DFT results

bare β-Ga2O3(010), C atom (bonded to 3 H and N; 2.6 Å above the adsorbate-free surface's top heavy atom; one of 5 alike) of intact adsorbed HfCp(NMe2)3, coverage 0.73 per nm²; r²SCAN ΔSCF on r²SCAN+rVV10 geometries (remark: not checked against measurements; the surface is metastable, as it has a lower form; partly dissociated, with a bond stretched by over 18%; a bond of the surface opens); C 1s CLS (reference: C bonded to 3 H and 1 N in CpHf(NMe2)3 gas) 0.61 eV; C 1s BE shift (initial-state only, vs. C bound to 3 H and N in CpHf(NMe2)3 gas) 1.59 eV; final-state contribution to the C 1s core-level shift relative to C bonded to 3 H and N in gas-phase HfCp(NMe2)3 -0.98 eV
amorphous HfO2 with 6.7 F per nm², C atom (bonded to H, O and 2 C) of intact adsorbed iPrOH, coverage 0.84 per nm²; HSE06 ΔSCF on r²SCAN+rVV10 geometries (remark: not checked against measurements; one small patch, and a learned potential made the glass; the surface is metastable, as it has a lower form; a bond of the surface opens); core-level C 1s binding-energy shift relative to C bonded to H, O and 2 C in gaseous iPrOH 0.34 eV
hydroxylated anatase TiO2(001) surface (4.7 terminal OH/nm²), C atom (in CH3O3S; bonded to 3 H and S) of reacted MeSO3H (split into CH3O3S (on Ti) and H (on O)), coverage 0.78 per nm²; HSE06 ΔSCF on r²SCAN+rVV10 geometries (remark: not checked against measurements; the real surface's full reconstruction is left out; other products may be lower); C 1s binding energy shift with respect to C bound to 3 H and one S in gaseous methanesulfonic acid -0.46 eV
bare amorphous Al2O3, C atom (in C2H5S; bonded to 2 H, C and S) of reacted EtSH (split into C2H5S (on Al) and H (on O)), coverage 0.90 per nm²; PBEsol ΔSCF on r²SCAN+rVV10 geometries (remark: not checked against measurements; one small patch, and a learned potential made the glass; other products may be lower); core-level binding-energy shift of C 1s with respect to C bonded to 2 H, C and S in EtSH vapor -1.25 eV
amorphous SiO2 with 4.1 OH groups/nm², C atom (in a molecule with no bond to the surface; bonded to H and 2 C; one of 5 alike) of intact adsorbed aniline, coverage 0.69 per nm²; HSE06 ΔSCF on r²SCAN+rVV10 geometries (remark: not checked against measurements; one small patch, and a learned potential made the glass; the surface is metastable, as it has a lower form); C 1s XPS chemical shift vs. C bonded to H and 2 C in gaseous aniline, mean of 5 such atoms 0.06 eV
bare C54-TiSi2(001), C atom (in C5H5; bonded to H and 2 C, and to Ti of the surface; one of 5 alike) of reacted TiCp(NMe2)3 (split into C6H18N3Ti (on Si and Ti) and C5H5 (on Ti)), coverage 0.64 per nm²; RPBE ΔSCF on r²SCAN+rVV10 geometries (remark: not checked against measurements; the thin slab distorts; the surface is metastable, as it has a lower form; other products may be lower); core-level C 1s binding-energy shift (relative to C bonded to H, 2 C and Ti in gaseous TiCp(NMe2)3, after adding the adsorbate-free surface's work function) -1.53 eV
Ru(0001), with a quarter layer of O in hcp hollows (2×2), C atom (in C2H6N; bonded to 3 H and N; C-N 1.46 Å) of the adsorbed product of the step Ti(NMe2)4 → Ti(NMe2)3* + NMe2*, coverage 0.99 per nm²; r²SCAN ΔSCF on r²SCAN+rVV10 geometries (remark: not checked against measurements; the product may have lower forms); core-level C 1s binding-energy shift (relative to C bonded to 3 H and N in gaseous Ti(NMe2)4, a mean over 8 such atoms, after adding the adsorbate-free surface's work function) -0.10 eV; initial-state part of the C 1s shift (relative to C bonded to 3 H and N in gaseous Ti(NMe2)4, a mean over 8 such atoms, after adding the adsorbate-free surface's work function) 2.39 eV; final-state (screening) part of the C 1s shift (relative to C bonded to 3 H and N in gaseous Ti(NMe2)4, a mean over 8 such atoms, after adding the adsorbate-free surface's work function) -2.49 eV
Cu(111) (clean surface), C atom (bonded to 3 H and C; 3.5 Å above the adsorbate-free surface's top heavy atom; one of 3 alike) of intact adsorbed Si(OEt)4, coverage 0.67 per nm²; RPBE ΔSCF on r²SCAN+rVV10 geometries (remark: not checked against measurements); core-level C 1s binding-energy shift (relative to C bonded to 3 H and C in gaseous Si(OEt)4, after adding the adsorbate-free surface's work function) -0.59 eV
(0001)-oriented wurtzite-phase ZnO, surface-hydroxylated to 5.6 bridging OH groups/nm², C atom (bonded to 3 H and N; C-N 1.47 Å; one of 2 alike) of intact adsorbed HfCp(NMe2)3, coverage 0.92 per nm²; HSE06 ΔSCF on r²SCAN+rVV10 geometries (remark: not checked against measurements; the slab has an unscreened polarization field; partly dissociated, with a bond stretched by over 18%; a bond of the surface opens); C 1s CLS (reference: C bonded to 3 H and 1 N in CpHf(NMe2)3 gas) -2.57 eV
4H-SiC with SiO2 films on its polar faces, C atom (bonded to 1 C at 1.66 Å and 3 Si at 1.91 to 1.94 Å; bonded to the added C; 6.4 Å into the 4H-SiC from the interface at the Si face (0001) of 4H-SiC) at C on Si's site (charge 0; 5.8 Å into the 4H-SiC from the interface at the Si face (0001) of 4H-SiC) in a stack; r²SCAN ΔSCF on HSE06 geometries (remark: atoms' shifts narrowly missed their lab check; one small model of the interface); defect-induced shift in the C 1s binding energy of the same atom 0.65 eV
clean amorphous InGaZnO4 surface, C atom (bonded to 3 H and N; one of 8 alike) of intact adsorbed Hf(NMe2)4, coverage 0.86 per nm²; r²SCAN ΔSCF on r²SCAN+rVV10 geometries (remark: not checked against measurements; one small patch, and a learned potential made the glass; partly dissociated, with a bond stretched by over 18%); C 1s CLS referenced to C bonded to 3 H and N in free Hf(NMe2)4, average of 8 like atoms 0.59 eV; ground-state (initial-state) contribution to the C 1s binding-energy shift relative to C bonded to 3 H and N in gaseous Hf(NMe2)4, averaged over 8 such atoms 1.48 eV; final-state (screening) contribution to the C 1s core-level shift relative to C bonded to 3 H and N in gaseous Hf(NMe2)4, a mean over 8 such atoms -0.89 eV
β-Si3N4(0001) surface with 6.0 NH2 and 6.0 NH groups per nm², C atom (in a molecule with no bond to the surface; bonded to 3 H and C; one of 4 alike) of intact adsorbed SiH2(NEt2)2, coverage 0.67 per nm²; r²SCAN ΔSCF on r²SCAN+rVV10 geometries (remark: not checked against measurements); C 1s BE shift relative to C bonded to 3 H and C in isolated gas-phase BDEAS -0.94 eV; initial-state part of the C 1s shift (relative to C bonded to 3 H and C in gaseous SiH2(NEt2)2) -0.08 eV; final-state (screening) part of the C 1s shift (relative to C bonded to 3 H and C in gaseous SiH2(NEt2)2) -0.86 eV
bare Cu2O(111), C atom (in C8H21N2Si; bonded to N and 3 C; one of 2 alike) of reacted SiH2(NHtBu)2 (split into C8H21N2Si (on Cu and O) and OH (with O from the slab, with no bond to the surface)), coverage 0.81 per nm²; r²SCAN ΔSCF on r²SCAN+rVV10 geometries (remark: not checked against measurements; another termination may be more stable; the surface is metastable, as it has a lower form; includes a rearrangement of the slab; other products may be lower); core-level C 1s binding-energy shift (relative to C bonded to N and 3 C in gaseous SiH2(NHtBu)2) 0.20 eV; initial-state part of the C 1s shift (relative to C bonded to N and 3 C in gaseous SiH2(NHtBu)2) 1.59 eV; final-state (screening) part of the C 1s shift (relative to C bonded to N and 3 C in gaseous SiH2(NHtBu)2) -1.39 eV
Ir(111) (clean surface), C atom (bonded to 2 H, and to 2 Ir of the surface) of intact adsorbed CH2, coverage 0.98 per nm²; RPBE ΔSCF on r²SCAN+rVV10 geometries (remark: not checked against measurements; at best metastable, as a reacted form is lower); XPS chemical shift of C 1s vs. C bonded to 4 H in CH4(g) (adsorbate-free surface work function added) -2.40 eV
W(110) (clean surface), C atom (in C2H6Ga; bonded to 3 H and Ga) of the adsorbed product of the step GaMe3 → GaMe2* + Me*, coverage 0.88 per nm²; PBEsol ΔSCF on r²SCAN+rVV10 geometries (remark: not checked against measurements; the product may have lower forms); work-function-corrected C 1s BE shift (adsorbate-free surface Φ added) relative to C coordinated to 3 H and one Ga in trimethylgallium (TMG) vapor -1.23 eV
hydroxylated monoclinic ZrO2(-111), with 4.5 bridging OH per nm², C atom (in C6H18N3O3Zr; bonded to 3 H and N; one of 5 alike) of the adsorbed product of the step O-Zr(NMe2)3* + O3 → O-Zr(NMe2)2(NMeCH2-OOOH)* (earlier: Zr(NMe2)4 binds at O-H and loses NMe2 as HNMe2), coverage 0.75 per nm²; r²SCAN ΔSCF on r²SCAN+rVV10 geometries (remark: not checked against measurements; the product may have lower forms); ΔBE C 1s vs. isolated Zr(NMe2)4 molecule (C bonded to 3 H and N, 8-atom average) -0.44 eV; initial-state part of the C 1s shift (relative to C bonded to 3 H and N in gaseous Zr(NMe2)4, a mean over 8 such atoms) 0.42 eV; screening contribution to the C 1s CLS vs. C bonded to 3 H and N in gas-phase tetrakis(dimethylamido)zirconium, mean of 8 such atoms -0.86 eV
amorphous Ta2O5 with 4.7 OH groups/nm², C atom (in C3H7AlO; bonded to H, O and 2 C) of the adsorbed product of the step O-H* + O-AlMe(OiPr)* → (O)2Al(OiPr)* + CH4 (earlier: AlMe2(OiPr) monomer binds at O-H and loses Me as CH4), coverage 0.79 per nm²; r²SCAN ΔSCF on r²SCAN+rVV10 geometries (remark: not checked against measurements; one small patch, and a learned potential made the glass; the surface is metastable, as it has a lower form; the product may have lower forms); C 1s binding energy shift relative to C bonded to H, O and 2 C in gas-phase AlMe2(OiPr) -0.75 eV; initial-state part of the C 1s shift (relative to C bonded to H, O and 2 C in gaseous AlMe2(OiPr)) 0.15 eV; screening contribution to the C 1s CLS vs. C bonded to H, O and 2 C in gas-phase Me2AlOiPr -0.90 eV
Pt(111) (clean surface), C atom (bonded to 3 H and C; C-C 1.51 Å) of intact adsorbed acetylacetone (enol), coverage 0.94 per nm²; r²SCAN ΔSCF on r²SCAN+rVV10 geometries (remark: not checked against measurements); core-level C 1s binding-energy shift (relative to C bonded to 3 H and C in gaseous Hacac, 1.50 Å from its heavy neighbour, after adding the adsorbate-free surface's work function) -1.04 eV; initial-state part of the C 1s shift (relative to C bonded to 3 H and C in gaseous Hacac, 1.50 Å from its heavy neighbour, after adding the adsorbate-free surface's work function) 1.15 eV; final-state (screening) part of the C 1s shift (relative to C bonded to 3 H and C in gaseous Hacac, 1.50 Å from its heavy neighbour, after adding the adsorbate-free surface's work function) -2.19 eV
Si0.5Ge0.5(100) with Si–OH and Ge–H on every dimer, alternating sides along the dimer row, C atom (in C2H4; bonded to 2 H and C, and to Si of the surface) of reacted C2H4 (inserted into a surface Ge-Si bond), coverage 0.82 per nm²; r²SCAN ΔSCF on r²SCAN+rVV10 geometries (remark: not checked against measurements; one random arrangement of the alloy; other products may be lower); C 1s binding energy shift relative to C bonded to 2 H and C in gas-phase C2H4 -2.40 eV; initial-state C 1s CLS vs. C with 2 H and one C as nearest neighbors in C2H4 vapor 0.02 eV; relaxation contribution to the C 1s chemical shift, referenced to carbon bonded to 2 H and one C in the free C2H4 molecule -2.42 eV
Ge(100)-(2×1), with one H on each dimer atom, C atom (in C2H6In; bonded to 3 H and In; one of 2 alike) of the adsorbed product of the step Ge-H* + InMe3 → Ge-InMe2* + CH4, coverage 0.78 per nm²; HSE06 ΔSCF on r²SCAN+rVV10 geometries (remark: not checked against measurements; the product may have lower forms); ΔE_B(C 1s) relative to gas-phase TMIn (C bound to 3 H and In) -1.11 eV
InP(110) (clean surface), C atom (bonded to O and 2 C, and to P of the surface) of intact adsorbed hexafluoroacetylacetone (enol), coverage 0.68 per nm²; r²SCAN ΔSCF on r²SCAN+rVV10 geometries (remark: not checked against measurements); C 1s BE shift from the C site in an isolated Hhfac molecule coordinated to O and 2 C (adjacent non-hydrogen atoms at 1.31, 1.36 and 1.52 Å) -2.49 eV; initial-state part of the C 1s shift (relative to C bonded to O and 2 C in gaseous Hhfac, 1.31, 1.36 and 1.52 Å from its heavy neighbours) -0.45 eV; final-state (screening) part of the C 1s shift (relative to C bonded to O and 2 C in gaseous Hhfac, 1.31, 1.36 and 1.52 Å from its heavy neighbours) -2.04 eV
AlN(0001) with 75% F coverage relative to the top-layer Al sites, C atom (in C2H5Zn; bonded to 2 H, C and Zn) of reacted ZnEt2 (split into C2H5Zn (on F) and C2H5 (on Al)), coverage 1.00 per nm²; r²SCAN ΔSCF on r²SCAN+rVV10 geometries (remark: not checked against measurements; the slab has an unscreened polarization field; other products may be lower); C 1s binding energy shift referenced to C bonded to 2 H, C and Zn in gaseous diethylzinc -0.57 eV; initial-state C 1s shift relative to C bonded to 2 H, C and Zn in diethylzinc vapour 0.26 eV; final-state (screening) part of the C 1s shift (relative to C bonded to 2 H, C and Zn in gaseous ZnEt2) -0.83 eV
4H-SiC (#186), nearest-neighbor N_C–Si_C pair, 4H polytype, charge +1, on the C site with 4 Si at 1.89 Å and the C site with 4 Si at 1.88 to 1.90 Å, atom: C with 4 Si at 1.88 to 1.91 Å, 3.0 Å from the defect; PBEsol ΔSCF on r²SCAN geometries (remark: such values missed their lab check); carbon 1s core-electron binding energy minus its value at the same site in the defect-free lattice 0.55 eV; C 1s BE shift referenced to the mean over C sites in the pristine host 0.58 eV
GaN(0001), with NH2 on three in four of the top Ga atoms and NH3 on the rest, C atom (in CHO2, which has no bond to the surface; bonded to H and 2 O) of reacted HCOOH (split into CHO2 (with no bond to the surface) and H (on N)), coverage 0.95 per nm²; PBEsol ΔSCF on r²SCAN+rVV10 geometries (remark: not checked against measurements; the slab has an unscreened polarization field; other products may be lower; less sure, as electrons probably drifted into a level that the hole pulls down); C 1s core-electron binding energy shift (ΔCEBE) from C attached to H and 2 O in gaseous HCOOH -4.05 eV